Simulation summary

Tb2GeCl2 (P-3m1, no. 164) / r2SCAN+D4 / ρ 5.74 g/cm^3 / energy above the lowest-energy combination of other phases -38 meV/atom
Sc2Mo (0 0 1) surface (P2_1/m, no. 11) / r2SCAN meta-GGA / surface energy σ 0.87 J/m2
La12Ni23Rh36Cu (P-6m2, no. 187) / r2SCAN meta-GGA / heat of formation -0.36 eV per atom
In2GeSe (I-42d, no. 122) / r2SCANh / mean atomic volume 29.4 Å³/atom